Calculated properties

Formula, Space group, Case, Method, Remark, Result
Sc2PbSnO6, R3, +2.25% shear strain between [1-100] and [11-20], PBEsol, doubtful, hole eff. mass (directional harmonic avg.) 2.213 m_0
CaMnO₂ (calcium manganese oxide), "I4₁/amd, #141", -, r2SCAN, doubtful, hole eff. mass (directional harmonic avg.) 1.365 m_0
LuYAl₂O₆ (lutetium yttrium aluminum oxide), "R32, #155", +2% equibiaxial strain in (0001), PBE, -, hole eff. mass (directional harmonic avg.) 0.885 m_0; average in-plane stress (tensile positive) 9.152 GPa
W₂MoO₉ (tungsten molybdenum oxide), "Cmmm, #65", +2.25% [001]/[010] shear strain, PBEsol, doubtful: the gap is so narrow that the bands may be inverted, hole eff. mass (directional harmonic avg.) 1.848 m_0